First-principles data

Compound  Case  Functional  Remark  Mean d(M–O_4c) at the P⁺ surface [Å]  Average Bader charge of O_4c on the P+ surface [e]
substrate-free Hf0.5Zr0.5O2 film with a thickness of 7 cation layers, cut parallel to the (001) plane of the polar Pca21 crystal  polarization axis c, Hf/Zr/Hf/Zr plane sequence, bare slab, positive and negative faces refer to the as-cut polarization  r2SCAN+rVV10  not checked against measurements; the film left that phase as it relaxed, and what it became depends on the search  2.24  -1.37